compound & case & functional & remark & result \\
\hline
model of the native oxide film on cobalt, wurtzite CoO(0001) with bridging OH at a surface density of 5.7 nm⁻² & reaction MoO2Cl2 → MoO2Cl* + Cl* at a full inhibitor layer of acetylacetone (enol) (bound by Hacac + OH* → C5H7O2* + H2O; 2.8 per nm²), less one molecule per cell,, 1.40 nm² cell & HSE06-D3(BJ)//r²SCAN+rVV10 & not checked against measurements; from a constrained structure, not a true saddle & apparent activation energy relative to the separated reactants -2.85 eV; E_TS(inhibited) − E_TS(uninhibited), each at its best site -0.28 eV \\
Si0.5Ge0.5(100), with OH on each dimer's Si and H on its Ge, on alternate sides of the row & reaction Ge-H* + Ru(EtCp)2 → Ge-Ru(EtCp)* + EtCpH (Ru(EtCp)2 = bis(ethylcyclopentadienyl)ruthenium), 1.22 nm² cell, gas at 10 Pa & transition-state theory on HSE06-D3(BJ)//r²SCAN+rVV10 & not checked against measurements; one random arrangement of the alloy & Arrhenius activation energy for desorption of the gaseous product at 250 °C 1.62 eV; log10 k_des (k_des in s⁻¹) for the gaseous product at 250 °C 3.8 \\
a-HfO2 (6.7 OH/nm²) & reaction O-H* + HfCl4 → O-HfCl3* + HCl at a full inhibitor layer of butyltrihydroxysilane (bound by Si(nBu)(OH)3 + OH* → SiC4H11O3* + H2O; 4.2 per nm²), 1.19 nm² cell & r²SCAN+rVV10 & an unconfirmed saddle; one patch of a glass that a learned potential made; other bonds change too; the reference layer relaxed to a lower form & partial charge of the reacting Hf atom at the transition state from Bader analysis 2.60 e; partial charge of the reacting Cl atom at the transition state from Bader analysis -0.41 e \\
bare (111) face of copper & reaction Al(iBu)3 → C12H26Al* + H* (by C-H scission; Al(iBu)3 = triisobutylaluminium) at a full inhibitor layer of aniline (bound by aniline → C6H6N* + ½ H2; 5.4 per nm²), 1.48 nm² cell & rev-vdW-DF2//r²SCAN+rVV10 & not checked against measurements; a surface atom is drawn up, over an unknown barrier; other bonds change too & reaction energy to the adsorbed products, relative to the separated reactants 0.96 eV \\
hydroxylated monoclinic ZrO2(-111), with 4.5 bridging OH per nm² & reaction Si(nPr)(OMe)3 → Si(nPr)(OMe)2* + OMe* (with one of the surface's OH pulled off it and onto the Si; Si(nPr)(OMe)3 = trimethoxy(propyl)silane), 1.33 nm² cell & r²SCAN+rVV10 & not checked against measurements & reaction energy to the adsorbed products, relative to the separated reactants -1.87 eV \\
bare (110) face of tungsten & reaction SiH2(NEt2)2 → SiH(NEt2)2* + H* (SiH2(NEt2)2 = bis(diethylamino)silane) at a full inhibitor layer of butanethiol (bound by BuSH → C4H9S* + ½ H2; 6.1 per nm²), less one molecule per cell,, 1.48 nm² cell, gas at 10 Pa & transition-state theory on optB88-vdW//r²SCAN+rVV10 & not checked against measurements; from a constrained structure, not a true saddle; the final products' energy is unknown; the inhibitors move aside, over an unknown barrier; the reference layer relaxed to a lower form; the top may be a constrained point on the way into the layer; with estimated vibrations & log10 of the net rate per site in s⁻¹ at 150 °C, ignoring competing reactions -39.0; log10 of the net rate per site in s⁻¹ at 250 °C, ignoring competing reactions -32.2; log10 of the net rate per site in s⁻¹ at 350 °C, ignoring competing reactions -27.5 \\
bare (110) face of tantalum & reaction RuO4 → Ru* + O* + O* + O* + O* (in which further bonds part too), 1.23 nm² cell & r²SCAN+rVV10 & a structure isn't fully relaxed; other bonds change too & partial charge of the reacting Ta atom at the transition state from Bader analysis 0.82 e; partial charge of the reacting Ru atom at the transition state from Bader analysis 0.28 e; partial charge of the reacting O atom at the transition state from Bader analysis -1.24 e \\
Mo(110) + (2×1)-O(3-fold hollow) at θ = 1/2 & reaction [C4H9S]* + MoO2Cl2 → Cl* + [C4H9S]MoO2Cl at a full inhibitor layer of butanethiol (bound by BuSH → C4H9S* + ½ H2; 5.0 per nm²), less one molecule per cell,, 1.82 nm² cell, gas at 10 Pa & transition-state theory on r²SCAN+rVV10 & not checked against measurements; the reference layer relaxed to a lower form; the separated products may be too high; with estimated vibrations & Arrhenius activation energy for desorption of the gaseous product at 400 °C 1.66 eV; log10(ν_des / s⁻¹) of the gaseous product at 400 °C 19.5; log10 k_des (k_des in s⁻¹) for the gaseous product at 400 °C 7.1 \\